Calculated properties

Task: estimate the r2SCAN+rVV10 result for a surface Ga atom (bonded to 5 O, and to O of the adsorbate; 1.8 Å below the adsorbate-free surface's top heavy atom) beside the adsorbed product of the step O-GaEt2* + N2O → O-GaEt(OEt)* + N2 (earlier: GaEt3 binds at O-H and loses Et as C2H6) on β-phase Ga2O3 (010) facet with a hydroxyl layer of 5.8 terminally bound and 5.8 bridge-bonded OH per nm² (coverage 0.73 per nm²) (remark: the product may have lower forms).
Answer: shortest bond length Ga-O 1.89 Å, longest bond length Ga-O 2.08 Å and bond length Ga-O (to the adsorbate) 2.14 Å

Q: What does r2SCAN on r2SCAN+rVV10 geometries give for 2H-MoS2 (P63/mmc) with As on 1.56% of the S sites (5.8×10²⁰ cm⁻³) (bulk layered crystal, periodic array of neutral dopants, at the undoped r2SCAN+rVV10 lattice, no spin-orbit coupling) (remark: the same calculation in HSE06 missed its lab check)?
A: The calculated change in the band gap on doping (between the host-like band edges) is -0.042 eV.

Q: What does harmonic transition-state theory on RPBE//rev-vdW-DF2 give for the reaction HCOOH* → HCO* + OH* on Rh(111) precovered with 1.9 (MeCp) per nm² (1.57 nm² cell)?
A: The log10 of the backward rate constant in s⁻¹ (300 °C, per site at unit coverages) is 8.7.

Q: What does r2SCAN meta-GGA give for C on O's site next to Ta on Hf's site in HfO2 (space group Pca21) (charge +3, at a 3-fold site of O, C1 symmetry)?
A: The mean distance from C to 2 O neighbours (for the defect's C) is 1.501 Å and the net spin moment is 0 μB.